Calculated properties

16 µm of 2H-Al2GaInN4, doped to 2e15 cm⁻³ by Quantum ESPRESSO (PBE) → breakdown voltage 3570 V, log10 of the tunnelling current at breakdown 3.77 A/cm², field at which electrons ionise 10⁴ times per cm 3.15 MV/cm, holes' ionisation threshold 2.67 eV
cubic (3C) GaP layer with a thickness of 20 µm and a doping density of 5 × 10¹⁵ cm⁻³ by Quantum ESPRESSO (PBE) → breakdown voltage 134 V, peak field at breakdown 0.439 MV/cm, field at which electrons ionise 10⁴ times per cm 0.478 MV/cm, electrons' drift velocity at breakdown 0.735 10⁷ cm/s
ZB-BP of thickness 6 µm with 1 × 10¹⁶ dopants per cm³ by Quantum ESPRESSO (PBE) → breakdown voltage 151 V, peak field at breakdown 0.764 MV/cm, field at which electrons ionise 10⁴ times per cm 0.762 MV/cm, electrons' drift velocity at breakdown 1.30 10⁷ cm/s
10 µm of 2H-AlN, doped to 5e16 cm⁻³ by VASP (PBE) → breakdown voltage 2020 V, log10 of the tunnelling current at breakdown -3.26 A/cm², field at which electrons ionise 10⁴ times per cm 5.63 MV/cm, holes' ionisation threshold 5.59 eV
AlGa3As3P with a thickness of 1.5 µm and a doping concentration of 1 × 10¹⁵ cm⁻³ by VASP (mBJ) → breakdown voltage 63.7 V, electrons' ionisation threshold 3.02 eV
Al4AsSb3 with a thickness of 1.4 µm and a doping concentration of 1 × 10¹⁵ cm⁻³ by VASP (PBE) → breakdown voltage 41.7 V, log10 of the tunnelling current at breakdown -14.7 A/cm², electrons' drift velocity at breakdown 0.571 10⁷ cm/s, field at which holes ionise 10⁴ times per cm 0.365 MV/cm
0.5 µm thick In4AsP3 layer with a doping concentration of 5 × 10¹⁶ cm⁻³ by VASP (mBJ) → breakdown voltage 23.9 V, log10 of the tunnelling current at breakdown -7.08 A/cm², electrons' ionisation threshold 3.17 eV, electrons' drift velocity at breakdown 0.500 10⁷ cm/s
AlGaAsP with a thickness of 1.5 µm and a doping concentration of 1 × 10¹⁵ cm⁻³ by VASP (PBE) → breakdown voltage 62.2 V, electrons' ionisation threshold 2.73 eV
cubic (3C) GaN layer with a thickness of 10 µm and a doping density of 2 × 10¹⁵ cm⁻³ by VASP (mBJ) → breakdown voltage 1630 V
ZB-GaN of thickness 10 µm with 1 × 10¹⁶ dopants per cm³ by VASP (PBE) → breakdown voltage 567 V, peak field at breakdown 1.46 MV/cm, log10 of the tunnelling current at breakdown -4.02 A/cm², electrons' drift velocity at breakdown 1.18 10⁷ cm/s, holes' ionisation threshold 2.93 eV
10 µm of 2H-SiC, doped to 1e16 cm⁻³ by VASP (mBJ) → breakdown voltage 997 V, peak field at breakdown 1.88 MV/cm, electrons' drift velocity at breakdown 1.09 10⁷ cm/s, holes' ionisation threshold 4.67 eV
4 µm of 2H-AlGaN2, doped to 2.3e16 cm⁻³ by VASP (PBE) → breakdown voltage 1010 V, peak field at breakdown 3.47 MV/cm, log10 of the tunnelling current at breakdown -3.89 A/cm², electrons' drift velocity at breakdown 0.932 10⁷ cm/s
10 µm of 2H-AlGa3N4, doped to 7e15 cm⁻³ by VASP (PBE) → breakdown voltage 1870 V, log10 of the tunnelling current at breakdown -3.37 A/cm², electrons' drift velocity at breakdown 1.02 10⁷ cm/s
GaAs with a thickness of 0.5 µm and a doping concentration of 1 × 10¹⁵ cm⁻³ by diode avalanche simulation with ionisation coefficients from HSE06-matched PBE bands and PBE phonons → breakdown voltage 17.1 V
ZB-AlGa3N4 of thickness 10 µm with 1 × 10¹⁶ dopants per cm³ by VASP (PBE) → breakdown voltage 1070 V, peak field at breakdown 2.06 MV/cm, log10 of the tunnelling current at breakdown -6.06 A/cm², field at which electrons ionise 10⁴ times per cm 2.74 MV/cm
10 µm of 3C-C, doped to 2e15 cm⁻³ by VASP (PBE) → breakdown voltage 2080 V, electrons' drift velocity at breakdown 1.68 10⁷ cm/s